First-principles data

r2SCAN+rVV10 predicts that amorphous Hf70Te30 oxide (remark: a learned potential made the glass) has a specific heat capacity in the harmonic approximation at 100 K of 0.131 kJ/(kg K), a specific heat capacity in the harmonic approximation at 150 K of 0.190 kJ/(kg K), a specific heat capacity in the harmonic approximation at 200 K of 0.235 kJ/(kg K), a specific heat capacity in the harmonic approximation at 250 K of 0.269 kJ/(kg K), a specific heat capacity in the harmonic approximation at 300 K of 0.294 kJ/(kg K) and a specific heat capacity in the harmonic approximation at 400 K of 0.325 kJ/(kg K).
r2SCAN+rVV10 predicts that amorphous Hf67Ga27Zr6 oxide (remark: a learned potential made the glass; this method failed its lab check; its conductivities tend to be low) has a harmonic Allen-Feldman heat conductivity at 300 K of 0.832 W m⁻¹ K⁻¹ and a thermal diffusivity at 300 K of 0.327 mm²/s.
r2SCAN+rVV10 gives amorphous Ti57Te43 oxide (remark: a learned potential made the glass) a mean Born effective charge (BEC) on oxygen atoms of -2.47 e, a mean Born effective charge (BEC) on tellurium atoms of 4.55 e and a mean Born effective charge (BEC) on titanium atoms of 5.24 e.
r2SCAN+rVV10 gives a-Te0.84Sb0.16 (remark: a learned potential made the glass; this method failed its lab check; its conductivities tend to be low) an Allen-Feldman thermal conductivity at 100 K of 0.145 W m⁻¹ K⁻¹, an Allen-Feldman thermal conductivity at 150 K of 0.151 W m⁻¹ K⁻¹, an Allen-Feldman thermal conductivity at 200 K of 0.153 W m⁻¹ K⁻¹, an Allen-Feldman thermal conductivity at 250 K of 0.154 W m⁻¹ K⁻¹, an Allen-Feldman thermal conductivity at 400 K of 0.155 W m⁻¹ K⁻¹ and an Allen-Feldman thermal conductivity at 500 K of 0.155 W m⁻¹ K⁻¹.
r2SCAN+rVV10 gives amorphous Al46Zr38Hf16 oxide (remark: a learned potential made the glass) a specific heat capacity in the harmonic approximation at 100 K of 0.162 kJ/(kg K), a specific heat capacity in the harmonic approximation at 150 K of 0.266 kJ/(kg K), a specific heat capacity in the harmonic approximation at 200 K of 0.352 kJ/(kg K), a specific heat capacity in the harmonic approximation at 250 K of 0.419 kJ/(kg K), a specific heat capacity in the harmonic approximation at 300 K of 0.469 kJ/(kg K) and a specific heat capacity in the harmonic approximation at 400 K of 0.536 kJ/(kg K).
HSE06 hybrid DFT gives Mn_Ga in a-O-In-Ga-Zn (14.3 at.% In, 14.3 at.% Ga and 14.3 at.% Zn, balance O) (remark: this method failed its lab check; a learned potential made the glass; often metastable) a CTL standard deviation across sites, (0/-1), relative to E_VBM of 0.31 eV.
r2SCAN+rVV10 predicts that a-Ta0.5Zr0.3La0.2O2.15 (remark: a learned potential made the glass) has a mean Born effective charge (BEC) on lanthanum atoms of 4.37 e, a mean Born effective charge (BEC) on oxygen atoms of -2.52 e, a mean Born effective charge (BEC) on tantalum atoms of 5.94 e and a mean Born effective charge (BEC) on zirconium atoms of 5.32 e.
r2SCAN+rVV10 predicts that a-Te0.42Se0.29Ge0.16S0.13 (remark: a learned potential made the glass; this method failed its lab check; its conductivities tend to be low) has an Allen-Feldman thermal conductivity at 600 K of 0.125 W m⁻¹ K⁻¹.
r2SCAN+rVV10 predicts that a-Hf0.58La0.28Si0.08Ba0.06O1.8 (remark: a learned potential made the glass) has a specific heat capacity in the harmonic approximation at 500 K of 0.345 kJ/(kg K) and a specific heat capacity in the harmonic approximation at 600 K of 0.356 kJ/(kg K).
r2SCAN+rVV10 predicts that amorphous magnesium silicon oxynitride (Si/(Mg+Si) = 0.5, N/(N+O) = 0.4) (remark: a learned potential made the glass) has a specific heat capacity in the harmonic approximation at 500 K of 1.02 kJ/(kg K) and a specific heat capacity in the harmonic approximation at 600 K of 1.08 kJ/(kg K).
r2SCAN+D3 predicts that a-Se0.55Ge0.27Si0.18 (remark: a learned potential made the glass) has a ΔEf of -0.218 eV atom⁻¹.
r2SCAN+rVV10 predicts that a-Te0.6As0.2S0.13Se0.07 (remark: a learned potential made the glass; this method failed its lab check; its conductivities tend to be low) has an Allen-Feldman thermal conductivity at 600 K of 0.137 W m⁻¹ K⁻¹.